Simulation summary

PrSI (space group R-3m) / r2SCAN+rVV10 / electron band mass: 1.30 m_e